DFT results

We ran r2SCAN+U on Li3CoCr3O8 (space group R-3m) and found that its crystallographic density Dx is 4.39 g/cc and its E_compound − E_competing phases is 52 meV/atom. When Na2S (Fm-3m) is measured, the density is 1.9 g/cm³ and the cohesive energy is 2.94 eV per atom (heats of formation). When anticotunnite sodium sulphide is calculated with r2SCAN+rVV10, the crystallographic density Dx is 2.07 g/cc, the E_compound − E_competing phases is 29 meV/atom and the atomization energy per atom is 3.02 eV atom⁻¹. We ran PBE on Fe2ZrO3F4 (space group Pmna, No. 53) and found that its crystallographic density Dx is 2.82 g/cc, its E_compound − E_competing phases is 200 meV/atom, its atomization energy per atom is 5.29 eV atom⁻¹ and its electronic density of states at the Fermi level N(EF) is 0.31 per eV per atom. Experimentally, GdB4 (P4/mbm) has a density of 6.47 g/cm³ (tetragonal). When GdB4 (gadolinium tetraboride) (space group P4/mbm, No. 127) is calculated with r²SCAN, the crystallographic density Dx is 6.47 g/cc, the atomization energy per atom is 6.40 eV atom⁻¹ and the electronic density of states at the Fermi level N(EF) is 0.10 per eV per atom. We ran r²SCAN on SrNi2Ge (space group P63/mmc, No. 194) and found that its crystallographic density Dx is 6.06 g/cc, its E_compound − E_competing phases is 0 meV/atom, its atomization energy per atom is 4.16 eV atom⁻¹ and its electronic density of states at the Fermi level N(EF) is 0.55 per eV per atom. When U5BN4 (space group I4/m, No. 87) is calculated with r²SCAN, the crystallographic density Dx is 13.59 g/cc, the E_compound − E_competing phases is 155 meV/atom, the atomization energy per atom is 6.41 eV atom⁻¹ and the electronic density of states at the Fermi level N(EF) is 0.79 per eV per atom. We ran r²SCAN on Rb2PbCl2F4 (space group I4/mmm, No. 139) and found that its crystallographic density Dx is 3.55 g/cc, its E_compound − E_competing phases is 9 meV/atom and its atomization energy per atom is 3.43 eV atom⁻¹. When LiLaGeO4 (space group I-4, No. 82) is calculated with r²SCAN, the crystallographic density Dx is 5.16 g/cc and the atomization energy per atom is 5.62 eV atom⁻¹. When Ag2BaGeSe4 (I222) is measured, the density is 5.687 g/cm³ (orthorhombic, calculated from X-ray cell). We ran r2SCAN+rVV10 on Ag2BaGeSe4 (space group I222) and found that its crystallographic density Dx is 5.84 g/cc, its E_compound − E_competing phases is -22 meV/atom and its atomization energy per atom is 3.77 eV atom⁻¹. We ran r²SCAN on Ce2Co2Zn (space group Cmce) and found that its crystallographic density Dx is 8.38 g/cc, its E_compound − E_competing phases is 125 meV/atom, its atomization energy per atom is 3.91 eV atom⁻¹ and its electronic density of states at the Fermi level N(EF) is 1.31 per eV per atom. We ran r2SCAN+rVV10 on LiSrSbF6 (space group Pmn21, No. 31) and found that its crystallographic density Dx is 4.23 g/cc and its atomization energy per atom is 4.42 eV atom⁻¹. Experiment gives Na2Se (Fm-3m) a density of 2.625 g/cm³ (283 K) and a cohesive energy of 2.72 eV per atom (heats of formation). We ran r²SCAN on antifluorite sodium selenide and found that its crystallographic density Dx is 2.66 g/cc, its E_compound − E_competing phases is -242 meV/atom and its atomization energy per atom is 2.83 eV atom⁻¹.